Computed values

We ran LDA on a sheet of TiSe2 (two monolayers stacked with a 180° twist, selenium above selenium) and found that its work function is 5.61 eV.
We ran LDA on a sheet of TaS2 (parallel bilayer, S-on-S stacking) and found that its work function is 5.15 eV.
When a sheet of ScGe2SbS5 (two monolayers stacked with a 180° twist, sulfur above sulfur) is calculated with rVV10 (remark: doubtful), the work function is 6.67 eV.
When a sheet of PtTe (bilayer, 180° twist, Te on top of Pt) is calculated with LDA, the work function is 4.73 eV.